Computed values

Calculations on CaCu2SnS4 [I-42m, tetragonal] with r2SCAN yield an average Ca Bader charge of 1.53 e, an average Cu Bader charge of 0.52 e, an average Sn Bader charge of 1.53 e and an average S Bader charge of -1.03 e.
Calculations on KMnCmWO6 [P2_1, monoclinic] with r²SCAN+U yield an average K Bader charge of 0.84 e, an average Mn Bader charge of 1.58 e, a ⟨q_Bader⟩(Cm) of 2.16 e, an average W Bader charge of 3.15 e and an average O Bader charge of -1.29 e.